First-principles data

- bare Ru(0001), reaction Ru(dmpd)2 → C14H21Ru* + H* (by C-H scission; Ru(dmpd)2 = bis(2,4-dimethylpentadienyl)ruthenium) at a full inhibitor layer of acetic acid (bound by AcOH → C2H3O2* + ½ H2; 7.6 per nm²), less one molecule per cell,, 1.57 nm² cell, gas at 10 Pa: transition-state theory on rev-vdW-DF2//r2SCAN+rVV10 (remark: not checked against measurements; a product has no bond to the surface, and might desorb; assumes that the H is carried off; with estimated vibrations) log10 of the site-normalised net rate (s⁻¹) at 150 °C, parallel reactions not considered -20.0, log10 of the site-normalised net rate (s⁻¹) at 250 °C, parallel reactions not considered -16.7, log10 of the site-normalised net rate (s⁻¹) at 350 °C, parallel reactions not considered -14.5
- O interstitial in 2:1:3 (In:Ga:Zn) amorphous In-Ga-Zn oxide, at a site where it rests at charge 0 as a peroxide ion, with O bonded to Zn at 2.14 Å, In at 2.27 Å, In at 2.34 Å, and O bonded to Zn at 2.06 Å, Zn at 2.07 Å, Ga at 2.23 Å: HSE06 (remark: a learned potential made the glass; not checked against measurements, and a related check on crystals missed; a single hole may be bound too weakly; one site in one model; includes a lasting rearrangement of the glass) effective U of the defect -1.02 eV
- bond scission of adsorbed CH2CCH that gives CHCCH* and H* on molybdenum (321): RPBE//rev-vdW-DF2 energy barrier for the surface reaction from the adsorbed initial state 0.58 eV
- gas-phase reaction Ti(C6H6)2 → Ti(C6H6) + C6H6: r2SCAN+rVV10//PBE0-D3(BJ) (remark: not checked against measurements; a ground state's spin is unsure) reaction enthalpy at 298 K 319.2 kJ mol⁻¹
- gas-phase reaction MoHCl3(thf)2 → MoCl2(thf)2 + HCl, thf: tetrahydrofuran: ωB97M(2)//PBE0-D3(BJ) (remark: not checked against measurements) reaction enthalpy at 298 K 103.3 kJ mol⁻¹
- freestanding HfO2 membrane with (011) faces and 6 cation layers, derived from the polar oIII polymorph (Pca2_1), polar c axis, 1 O²⁻ moved from the negative face to the positive face per 1×2 surface supercell of 74 Å²: r2SCAN+rVV10 (remark: not checked against measurements) ECN of cation layer 1 from the P+ surface 5.1, ECN of cation layer 2 from the P+ surface 6.6, ECN of cation layer 3 from the P+ surface 6.8, ECN of cation layer 4 from the P+ surface 6.7, ECN of cation layer 5 from the P+ surface 6.5, ECN of cation layer 6 from the P+ surface 5.0
- pair of neutral F and Cr atoms in vacuum, lowest-energy state found, classical scattering from the repulsive branch, as a function of c.m. collision energy: scalar-relativistic CCSD(T) (remark: not checked against measurements) σMT(E = 100 eV) 2.18 Å², σMT(E = 300 eV) 1.24 Å², σMT(E = 1000 eV) 0.618 Å²
- amorphous SiO2 with 4.1 F per nm², reaction MoCl5 → MoCl4* + Cl*, 1.45 nm² cell: HSE06-D3(BJ)//r2SCAN+rVV10 (remark: not checked against measurements; one patch of a glass that a learned potential made; the slab has a lower form) energy of the adsorbed products relative to the separated reactants -1.15 eV
- gas-phase dissociative ionization e⁻ + SiEt2Cl2 → SiEt2Cl⁺ + Cl + 2 e⁻: ωB97M-V//ωB97X-D3(BJ) (remark: not checked against measurements) 0 K thermochemical threshold energy 11.44 eV
- hydroxylated m-ZrO2(-111) with 4.5 bridging OH/nm², MoO2Cl2 adsorbed on a full inhibitor layer of ethanol (bound by EtOH + OH* → C2H5O* + H2O; 4.5 per nm²), 1.33 nm² of surface per supercell: r2SCAN+rVV10 (remark: not checked against measurements; includes a rearrangement of the surface) adsorption energy for molecular (undissociated) adsorption, negative if favorable -1.98 eV
- clean InP(110) surface, reaction Zn(CH3)2(g) → ZnCH3* + CH3* (dissociative adsorption; ZnCH3 goes to the P atom and CH3 to the In atom) at two top atoms that surface each other across a trough (bare In and bare P), slab model with a 1.47 nm² lateral cell: r2SCAN+rVV10 d_Zn-P (new bond, final state) 2.28 Å, d_C-In (new bond, final state) 2.22 Å
- polar Pca2₁ phase of ZrO2 with 6.25 cat.% Dy and compensating vacancies on 1.56% of O sites, zero stress, single Zr30Dy2O63 SQS, single domain, axis 1 ∥ long axis, axis 3 ∥ P (fluorite reference): r²SCAN (remark: not checked against measurements) 33 component of the piezoelectric stress tensor e -1.34 C m⁻², 31 component of the piezoelectric stress tensor e -1.54 C m⁻², 32 component of the piezoelectric stress tensor e -1.77 C m⁻², 15 component of the piezoelectric stress tensor e -0.23 C m⁻², 24 component of the piezoelectric stress tensor e 0.71 C m⁻²
- indium gallium oxide (amorphous, 3 In per 1 Ga), O atom (bonded to 2 In and 1 Ga; 2.03 Å from the defect) at interstitial H (charge +1; as a hydroxyl; nearest metals In at 2.6 Å, In at 2.7 Å, In at 2.8 Å, Ga at 2.9 Å and In at 3.5 Å): r²SCAN (remark: such values missed their lab check; a learned potential made the glass) ¹⁷O C_Q 3.46 MHz, asymmetry parameter η of the electric field gradient tensor 0.42
- rock-salt ZrN Σ3 (22-1)/(001)[1-10] asymmetric tilt grain boundary: r²SCAN (remark: not checked against measurements; a lower structure may exist; the cut leaves faces that lie above the crystal's plain ones) work of separation per unit area 2.90 J/m2
- gas-phase protolysis Pt(MeCp)(CH3)3 + N2H4 → Pt(NH2NH)(MeCp)(CH3)2 + CH4: PW6B95-D3(BJ)//ωB97X-D3(BJ) (remark: the same calculation in ωB97M-V missed its lab check on transition metals' reaction enthalpies) enthalpy of reaction at 298 K -8.0 kJ mol⁻¹
- a-InGaZnO (In:Ga:Zn = 1:2:1), O atom (bonded to 2 In and 1 Ga; 2.39 Å from the defect) at interstitial H (charge -1; as a hydroxyl; nearest metals Ga at 2.4 Å, In at 2.5 Å, Ga at 3.0 Å, In at 3.3 Å and Ga at 3.3 Å): r²SCAN (remark: not checked against measurements; a learned potential made the glass; metals trap two of the electrons, and in HSE06 such forms are almost never as stable as charge +1; includes a lasting rearrangement of the glass; without the cell's charged background, about 0.2 eV higher per unit of positive charge; with the core hole its sign may differ) ΔEB(O 1s, initial state) with respect to the pristine-film O average -0.73 eV, initial-state O 1s core-level binding energy shift relative to the same atom in the defect-free structure -0.36 eV